{"formula": "MgZn3Se4", "sg": "P-43m", "case": "Ge on Zn's site, an ordered alloy", "xc": "DD-RSH-CAM", "distance from the Ge atom to its nearest neighbour, Se (charge +2) [Å]": 2.37, "displacement of the Ge atom from the lattice site (charge +2) [Å]": 0.01, "distance from the Ge atom to its nearest neighbour, Se (charge +1) [Å]": 2.53, "displacement of the Ge atom from the lattice site (charge +1) [Å]": 0.00, "distance from the Ge atom to its nearest neighbour, Se (charge 0) [Å]": 2.65, "displacement of the Ge atom from the lattice site (charge 0) [Å]": 0.02}